Calculated properties

## bare (0001) β-Si3N4, O atom (bonded to O, and to Si of the surface) of intact adsorbed O2, coverage = 0.67/nm2
r²SCAN+rVV10 results
remark: the surface is metastable, as it has a lower form; at best metastable, as a reacted form is lower
d(O–O): 1.49 Å
length of the O-Si bond to the substrate: 1.69 Å
height above the topmost non-hydrogen atom of the adsorbate-free surface: 1.0 Å